TiMoF6 (space group C2/m)
functional: r²SCAN+U
EFG tensor eigenvalue Vzz for Ti: 8.09 ×10²¹ V/m²
electric field gradient asymmetry η at the titanium nucleus: 0.01
unsigned quadrupole coupling constant (QCC) of Ti: 48.3 MHz
max. NQR freq. (Ti): 10.3 MHz
EFG tensor eigenvalue Vzz for Mo: 3.82 ×10²¹ V/m²
electric field gradient asymmetry η at the molybdenum nucleus: 0.01

C10H10O2S2 (space group C2/c, no. 15)
functional: r²SCAN+rVV10
EFG tensor eigenvalue Vzz for O: 17.0 ×10²¹ V/m²
electric field gradient asymmetry η at the oxygen nucleus: 0.82
unsigned quadrupole coupling constant (QCC) of O: 10.5 MHz
max. NQR freq. (O): 2.87 MHz
EFG tensor eigenvalue Vzz for S: 16.5 ×10²¹ V/m²
electric field gradient asymmetry η at the sulfur nucleus: 0.56

CsRbSe5 (space group Cm, no. 8)
functional: r²SCAN+rVV10
EFG tensor eigenvalue Vzz for Cs: -6.35 ×10²¹ V/m²
electric field gradient asymmetry η at the cesium nucleus: 0.17
unsigned quadrupole coupling constant (QCC) of Cs: 0.527 MHz
max. NQR freq. (Cs): 0.113 MHz
EFG tensor eigenvalue Vzz for Rb: -2.56 ×10²¹ V/m²
electric field gradient asymmetry η at the rubidium nucleus: 0.01

Rh3Zn2Ga (space group Cmmm, no. 65)
functional: r²SCAN
EFG tensor eigenvalue Vzz for Ga: -0.47 ×10²¹ V/m²
electric field gradient asymmetry η at the gallium nucleus: 0.19
unsigned quadrupole coupling constant (QCC) of Ga: 1.93 MHz
max. NQR freq. (Ga): 0.973 MHz

FeCo3 (space group P4/mmm)
functional: r²SCAN
EFG tensor eigenvalue Vzz for Fe: 2.21 ×10²¹ V/m²
electric field gradient asymmetry η at the iron nucleus: 0.00

Mg2InSn3 (space group Cmmm, no. 65)
functional: r²SCAN
EFG tensor eigenvalue Vzz for Mg: 0.41 ×10²¹ V/m²
electric field gradient asymmetry η at the magnesium nucleus: 0.11
unsigned quadrupole coupling constant (QCC) of Mg: 1.97 MHz
max. NQR freq. (Mg): 0.590 MHz
EFG tensor eigenvalue Vzz for In: 6.22 ×10²¹ V/m²
electric field gradient asymmetry η at the indium nucleus: 0.65

Zr2FeIr3Si4 (space group P-4m2, no. 115)
functional: r²SCAN
EFG tensor eigenvalue Vzz for Zr: 5.03 ×10²¹ V/m²
electric field gradient asymmetry η at the zirconium nucleus: 0.06
unsigned quadrupole coupling constant (QCC) of Zr: 21.4 MHz
max. NQR freq. (Zr): 6.41 MHz
EFG tensor eigenvalue Vzz for Fe: 4.93 ×10²¹ V/m²
electric field gradient asymmetry η at the iron nucleus: 0.17

Ti4SnBi (space group C2/m, no. 12)
functional: r²SCAN
EFG tensor eigenvalue Vzz for Sn: -4.99 ×10²¹ V/m²
electric field gradient asymmetry η at the tin nucleus: 0.29
EFG tensor eigenvalue Vzz for Bi: 7.66 ×10²¹ V/m²
electric field gradient asymmetry η at the bismuth nucleus: 0.13
unsigned quadrupole coupling constant (QCC) of Bi: 78.2 MHz
max. NQR freq. (Bi): 13.0 MHz